Calculated properties

## Cl1 N1 Ni2 in P4₂, no. 77
SevenNet-l3i5 (machine-learned potential) results
lowest optical phonon frequency at Γ (imaginary shown as negative): 59.21 cm-1

## As1 Ga7 P6 in R3m, no. 160
GFN1-xTB (tight binding) results
lowest optical phonon frequency at Γ (imaginary shown as negative): 36.90 cm-1